Calculated properties

At the DFT (r2SCAN) level, the (10-14) surface of Er2CO in R-3m (remark: on (10−14), next to C and Er) shows an EFS(H2 dissociation, adjacent fragments, r²SCAN) of -1.15 eV.
At the DFT (r2SCAN) level, the (110) surface of AgCuZnSiTe4 in I-4 (remark: on (110), next to Cu, Te and Zn) shows an EFS(H2 dissociation, adjacent fragments, r²SCAN) of 0.11 eV.
According to DFT (r2SCAN), the (0001) surface of Rh2In3 in P-3m1 (remark: on (0001), next to Rh) has an EFS(H2 dissociation, adjacent fragments, r²SCAN) of -0.69 eV.
At the DFT (r2SCAN) level, the (100) surface of HfZrP in Pnnm (remark: on (100), next to Hf and Zr) shows an EFS(H2 dissociation, adjacent fragments, r²SCAN) of -2.27 eV.
According to DFT (r2SCAN), the (010) surface of Ag2S in Cmcm (remark: on (010), next to Ag and S) has an EFS(H2 dissociation, adjacent fragments, r²SCAN) of 1.13 eV.
According to DFT (r2SCAN), the (001) surface of Ba3Cu2O6 in I4/mmm (remark: on (001), next to O) has an EFS(H2 dissociation, adjacent fragments, r²SCAN) of -4.06 eV.
At the DFT (r2SCAN) level, the (011) surface of ordered Na0.5Li0.5AgGe in Imm2 (remark: on the LiGe side of (011), next to Ge) shows an EFS(H2 dissociation, adjacent fragments, r²SCAN) of -0.32 eV.
At the DFT (r2SCAN) level, the (0001) surface of In2Ta2NbSe6 in R32 (remark: on (0001), next to In) shows an EFS(H2 dissociation, adjacent fragments, r²SCAN) of 0.94 eV.
According to DFT (r2SCAN), the (102) surface of chalcopyrite CdSiAs2 in I-42d (remark: on (102), next to As and Si) has an EFS(H2 dissociation, adjacent fragments, r²SCAN) of -1.03 eV.
According to DFT (r2SCAN), the (20-21) surface of ScZr3 in P6_3/mmc (remark: on (20−21), next to Sc and Zr) has an EFS(H2 dissociation, adjacent fragments, r²SCAN) of -2.17 eV.
At the DFT (r2SCAN) level, the (11-20) surface of Sm4Mg3Al in R-3m (remark: on (11−20), next to Al, Mg and Sm) shows an EFS(H2 dissociation, adjacent fragments, r²SCAN) of -1.53 eV.
At the DFT (r2SCAN) level, the (10-1) surface of Ta2SeS2 in P21/m (remark: on (10−1), next to Ta) shows an EFS(H2 dissociation, adjacent fragments, r²SCAN) of 0.71 eV.
According to DFT (r2SCAN), the (10-10) surface of C14 ZrAl2 in P6_3/mmc (remark: on (10−10), next to Al and Zr) has an EFS(H2 dissociation, adjacent fragments, r²SCAN) of -0.99 eV.
At the DFT (r2SCAN) level, the (011) surface of SrCd2 in Imma (remark: on (011), next to Cd) shows an EFS(H2 dissociation, adjacent fragments, r²SCAN) of -0.01 eV.
At the DFT (r2SCAN) level, the (01-15) surface of Dy3S2 in R-3m (remark: on (01−15), next to Dy) shows an EFS(H2 dissociation, adjacent fragments, r²SCAN) of -2.14 eV.
At the DFT (r2SCAN) level, the (100) surface of Gd3AlO in Pm-3m (remark: on the Gd2O side of (100), next to Gd) shows an EFS(H2 dissociation, adjacent fragments, r²SCAN) of -1.13 eV and a TS energy for H2 bond scission calculated with the r2SCAN meta-GGA of -0.01 eV.
According to DFT (r2SCAN), the (010) surface of Ba6IrAu in C2/m (remark: on (010), next to Ba) has an EFS(H2 dissociation, adjacent fragments, r²SCAN) of -1.04 eV.
According to DFT (r2SCAN), the (112) surface of LaMg6Zn2 in P4/mmm (remark: on (112), next to La, Mg and Zn) has an EFS(H2 dissociation, adjacent fragments, r²SCAN) of -0.86 eV.
At the DFT (r2SCAN) level, the (001) surface of ZrHg2 in I4/mmm (remark: on (001), next to Hg and Zr) shows an EFS(H2 dissociation, adjacent fragments, r²SCAN) of 1.08 eV and a TS energy for H2 bond scission calculated with the r2SCAN meta-GGA of 1.13 eV.
At the DFT (r2SCAN) level, the (210) surface of ThPd in Pnma (remark: on (210), next to Pd and Th) shows an EFS(H2 dissociation, adjacent fragments, r²SCAN) of -0.81 eV.
At the DFT (r2SCAN) level, the (010) surface of Cu2HgSiTe3S in Cm (remark: on (010), next to Cu, Hg and Te) shows an EFS(H2 dissociation, adjacent fragments, r²SCAN) of 0.60 eV.
At the DFT (r2SCAN) level, the (100) surface of Ca4Al2N in Cmmm (remark: on (100), next to Ca and N) shows an EFS(H2 dissociation, adjacent fragments, r²SCAN) of -0.97 eV.
At the DFT (r2SCAN) level, the (100) surface of BaGaAlTe4 in P4/nbm (remark: on (100), next to Al, Ba and Te) shows an EFS(H2 dissociation, adjacent fragments, r²SCAN) of 1.01 eV.
According to DFT (r2SCAN), the (103) surface of YNi2Si2 in I4/mmm (remark: on (103), next to Ni, Si and Y) has an EFS(H2 dissociation, adjacent fragments, r²SCAN) of -0.17 eV.